First-principles data

DFT-PBEsol gives CaMgZn2Bi2N6 (No. 1) a vt (polycrystal) of 2.522 km/s and a Debye characteristic temperature from elastic data of 343.0 K.
PET-MAD-S 1.6 (machine-learned potential) predicts that TiMo3Si2 (No. 42) has a vt (polycrystal) of 3.950 km/s and a Debye characteristic temperature from elastic data of 534.5 K.